1. tetragonal ordered NaTa0.5Nb0.5O3 (P4/m, tetragonal): PBE atomic volume 12.2 Å^3/atom
2. VOBr, sheet, +0.75% biaxial strain in its plane: PBEsol total magnetic moment per atom 0.67 μB/atom
3. VSn4S9Se (P3m1): PBEsol total magnetic moment per atom 0.07 μB/atom
4. monoclinic Mn5Pt2Pd3 (P2/m, monoclinic): PBE theoretical bandgap energy 0.00 eV
5. hexagonal LuAP (P63/mmc, hexagonal): HSE06@PBE theoretical bandgap energy 5.47 eV
6. ZrMoN2 (C2/m): LDA (remark: doubtful: the average over energy may be far from the value at the Fermi level itself, and can even change the other way) D(E) averaged from about 0.4 eV below to about 0.4 eV above E_F 0.396 states/eV per atom
7. tetragonal HfSnSi2O8 (I-4m2, tetragonal): MACE-MPA-0 (machine-learned potential) bulk modulus 205 GPa
8. monoclinic Na3HF2 (C2/m, monoclinic), uniaxial strain ε = -1.6% along [100]: HSE06@PBE theoretical smallest direct gap 5.410 eV
9. rhombohedral ordered InAl0.5Ga0.5O3 (R3, rhombohedral), (0001)-plane biaxial strain: +2.4%: PBEsol atomic volume 11.2 Å^3/atom
10. orthorhombic Ta2MoRu3Si3 (Amm2, orthorhombic): PBEsol E_f -0.58 eV/atom
11. trigonal CoPdGe (P3m1, trigonal): PBE ρ_calc 9.376 g/cm³, ⟨d_NN⟩ 2.484 angstrom, cell parameter a 2.868 angstrom, unit-cell parameter c 5.919 angstrom, average Ge-site bond length (12 nearest neighbors) 2.693 angstrom
12. orthorhombic CuBiTeCl2 (Cmcm, orthorhombic): vdW-DF-cx harmonic mean of the directional hole effective masses 0.994 m_0
13. monoclinic VNbMo2 (P2/m, monoclinic): LDA atomic volume 14.8 Å^3/atom
14. rhombohedral NaPt4Sb2 (R-3m, rhombohedral): PET-OMAD-S (machine-learned potential) (remark: without LO-TO splitting) highest phonon wavenumber at q = 0 (without LO–TO splitting) 203 1/cm
15. hexagonal TiSiC2 (P63mc, hexagonal), ε_biax = +1.6% in the (11-20) plane, all other strains zero: PET-MAD-S 1.6+D3(BJ) (machine-learned potential) ΔE vs. the undeformed cell 7.995 meV per atom, avg. in-plane stress (+ = tension) 6.714 GPa
16. LuCr4Mn3O12 (Im-3): r2SCAN total magnetic moment per atom 1.20 μB/atom
17. MnP-type nickel monosilicide, (001)-plane biaxial strain: -3%: LDA D(E) averaged from about 0.2 eV below to about 0.2 eV above E_F 0.285 states/eV per atom, avg. in-plane stress (+ = tension) -11.17 GPa
18. Mg3P2 (Ia-3): HSE06@PBE theoretical bandgap energy 2.29 eV; vs measured: band gap = 1.6 eV (approximate value)
19. NiAs-type SnCu (P63/mmc, hexagonal): LDA lowest zone-center optical phonon frequency (negative if imaginary) 125.2 1/cm
20. WMoC2 (Pmm2): r2SCAN D(E) averaged from about 0.2 eV below to about 0.2 eV above E_F 0.173 states/eV per atom, mean magnitude of the group velocity on the Fermi surface 5.041 10⁵ m/s
21. LiInB2C2 (P-3m1): PBEsol D(E) averaged from about 0.2 eV below to about 0.2 eV above E_F 0.198 states/eV per atom
22. monoclinic Sn5Ge5Si2 (Cm, monoclinic): GFN1-xTB (tight binding) (remark: without LO-TO splitting) highest phonon wavenumber at q = 0 (without LO–TO splitting) 416 1/cm
23. trigonal ZrSSe (P3m1, trigonal): PBE+D3(BJ) Hill-averaged shear modulus G_H 26.83 GPa, Hill Young's modulus E_H 65.14 GPa, C11 123.4 GPa, C12 25.27 GPa, C13 9.50 GPa
24. rhombohedral Nb3Ta3PtAl (R3, rhombohedral), (0001)-plane biaxial strain: +1.5%: PBEsol D(E) averaged from about 0.2 eV below to about 0.2 eV above E_F 1.325 states/eV per atom, ΔE vs. the undeformed cell 6.471 meV per atom, avg. in-plane stress (+ = tension) 4.232 GPa